Calculated properties

| formula | system | functional | remark | integral adsorption energy per adsorbate at 13.4 nm⁻² (negative if bound) [eV] |
|---|---|---|---|---|
| adsorbed AlCl on the (110) surface of molybdenum | surface cell area 1.12 nm² | rev-vdW-DF2 | not checked against measurements | -2.20 |